DFT results

Crystal & Space group & Theory & Permittivity at 633 nm (ε1) & Permittivity at 633 nm (ε2) \\
\hline
InY6Si2Se3 & C2/m & r²SCAN+rVV10 & 2.9 & 11 \\
La2NiSn3 & Cm & DFT-r2SCAN & -0.37 & 21 \\
Rh3RuSr2Si4 & P-4m2 & DFT-r2SCAN & 1.9 & 15 \\
Ni2TaB2 & Cmc2_1 & DFT-r2SCAN & -1.1 & 22 \\
Ru2CaB2 & C2/c & DFT-r2SCAN & 5.4 & 15 \\
BiGaPd5 & P4/mmm & DFT-r2SCAN & -13 & 27 \\
Au2AgBa2 & Immm & DFT-r2SCAN & -4.9 & 12 \\
V5Co & Cmmm & DFT-r2SCAN & -3.8 & 29 \\
CuPd2Sr2 & Immm & DFT-r2SCAN & -2.3 & 11 \\
Fe3V2Ge & P6_3/mmc & DFT-r2SCAN & 2.6 & 23 \\
Pd4Bi & Imma & DFT-r2SCAN & -6.7 & 24 \\
Y6AsP2S3 & C2/m & DFT-r2SCAN & 1.6 & 0.72 \\
TaTiSe4 & P2/m & r²SCAN+rVV10 & 0.26 & 7.3 \\
Nb4SiC3 & P63/mmc & DFT-r2SCAN & 0.05 & 25 \\
Mo3Ni & Cmmm & DFT-r2SCAN & -1.4 & 34 \\
Cu4BaAs2 & Cmmm & DFT-r2SCAN & 6.0 & 11 \\
Cu11NiCa & C2/m & DFT-r2SCAN & -10 & 14 \\
Y2PdPt3Ge4 & P-4m2 & DFT-r2SCAN & -4.9 & 14 \\
Ag3Au4In2 & C2/m & DFT-r2SCAN & -17 & 9.9 \\
Ag7Au3Sn & P3m1 & DFT-r2SCAN & -17 & 9.1 \\
InMg3Ba2Ge4 & P-4m2 & DFT-r2SCAN & 12 & 16 \\
HfMoMn4 & F-43m & DFT-r2SCAN & 3.1 & 27 \\
ZnPd6Ca2B & R-3m & DFT-r2SCAN & -3.0 & 28 \\
ZnRh6Zr5 & Immm & DFT-r2SCAN & 1.6 & 12 \\